Calculated properties

According to HISS, a substitutional iron impurity at the lanthanum site in hexagonal La2O3 (total spin moment of 6 μB in the +1 charge state and 5 μB in the 0 charge state) (remark: such values missed their lab check) has an emission width at 0 K (electron capture at charge +1) of 0.48 eV.